First-principles data

Formula, Space group, System, Method, Remark, Surface energy σ [J m⁻²]
In2AlN2As, Imm2, "(100) surface, 3.7 Å film", SevenNet-0 (machine-learned potential), -, 0.5
(001)-oriented tetragonal NiGe surface, #129, 9.6 Å thick, HSEsol+SOC, doubtful: it includes the strain energy of another functional's geometry, 1.7
(100)-oriented tetragonal Ba2InO3Br surface, #129, 10.6 Å thick, PBEsol, -, 0.7
(100)-oriented tetragonal Nb2Fe surface, #139, 7.8 Å thick, r2SCAN, -, 2.5
(110)-oriented tetragonal CrMn2Ni surface, #123, 8.2 Å thick, MEAM (force field), -, 1.5
CaAuAgIn, F-43m, "(110) surface, 7.3 Å film", LDA, doubtful: it includes the strain energy of another functional's geometry, 0.9
Hf2CuGe2, C2/m, "(010) surface, 5.7 Å film", r2SCAN, -, 2.1
(100)-oriented orthorhombic K2CuNbSe4 surface, #70, 5.7 Å thick, PET-MAD-S 1.6 (machine-learned potential), -, 0.9
AgIn2PSe2, I-4m2, "(100) surface, 8.4 Å film", MACE-MPA-0 (machine-learned potential), -, 0.4
(010)-oriented monoclinic ordered Ba0.5Ca0.5CO3 surface, #11, 5.2 Å thick, HISS, doubtful: it includes the strain energy of another functional's geometry, 0.8
(11-20)-oriented rhombohedral Mo2Ru4CuAl surface, #166, 10.6 Å thick, HSE06, doubtful: it includes the strain energy of another functional's geometry, 3.0
(010)-oriented orthorhombic Ti2TaRu3 surface, #65, 13.0 Å thick, r2SCAN, -, 2.5
(110)-oriented orthorhombic Cd2HgSSe2 surface, #36, 12.8 Å thick, r²SCAN+D3(BJ)-ATM, -, 0.4
(010)-oriented monoclinic GeSi2O6 surface, #15, 11.1 Å thick, PBEsol, -, 1.9
HfZrCN, I-4m2, "(100) surface, 4.6 Å film", PET-OMat-S (machine-learned potential), -, 1.4
HfCuZn, P-62m, "(10-10) surface, 11.7 Å film", r2SCAN, -, 2.3